DFT results

When Ga substituting for Sn in a sheet of InSnTe (1 in 8) is calculated with TPSS (remark: doubtful), the work function is 4.9 eV.

We ran v2-sregTM on a (100) film of RuRh$_{3}$ (about 8 Å thick, with Os for the outermost Ru) and found that its work function is 5.3 eV.

When the BaGa$_{3}$ (10$\bar{1}$1) surface (space group P6$_{3}$/mmc) (14.5 Å film) is calculated with DFT-HSE06, the work function is 3.5 eV.

When the FePd$_{5}$ (010) surface (space group Cmmm) (11.4 Å film) is calculated with DFT-r2SCAN, the work function is 4.9 eV.

When the TiNb$_{2}$Ru$_{3}$ (110) surface (space group P4/mmm) (8.6 Å film) is calculated with DFT-PBEsol, the work function is 4.5 eV.

We ran v2-sregTM on the (110) surface of Sr2AgGa (space group P4/mmm) (10.8 Å film) and found that its work function is 2.7 eV.

We ran DFT (LDA) on the In$_{4}$PAs$_{3}$ (10$\bar{1}$0) surface (space group R$\bar{3}$m) (5.7 Å film) and found that its work function is 4.7 eV.

We ran DFT-r2SCAN on the (100) surface of PtNi2 (space group C2/m) (15.4 Å film) and found that its work function is 4.6 eV.

We ran DFT-r2SCAN on the Mg$_{2}$Pd$_{5}$Al (100) surface (space group Pbam) (8.1 Å film) and found that its work function is 4.1 eV.

When the SrAu$_{2}$AgAl$_{2}$ (11$\bar{2}$0) surface (space group P$\bar{3}$m1) (8.8 Å film) is calculated with r²SCAN+rVV10, the work function is 4.0 eV.

When a (10-10) film of Y$_{3}$PTe$_{2}$ (about 11 Å thick (on the ordered crystal's own axes)) is calculated with DFT (LDA), the work function is 3.6 eV.

We ran DFT-HSE06 on the (100) surface of TbRh2Ge2 (space group I4/mmm) (6.1 Å film) and found that its work function is 4.1 eV.

We ran r²SCAN+SOC on the LaYAg$_{2}$ (110) surface (space group Fm$\bar{3}$m) (13.0 Å film) and found that its work function is 3.0 eV.

We ran DFT-r2SCAN on the (11-20) surface of AlB2-type HfB2 (space group P6/mmm) (10.9 Å film) and found that its work function is 4.5 eV. As measured, HfB2 (P6/mmm) has a work function of 3.83 eV.

When the beta-ZrSi (100) surface (space group Cmcm) (9.3 Å film) is calculated with DFT-r2SCAN, the work function is 4.0 eV.

When the Mn$_{6}$Ge$_{2}$P (10$\bar{1}$0) surface (space group P$\bar{6}$2m) (16.4 Å film) is calculated with DFT-HSE06, the work function is 4.2 eV.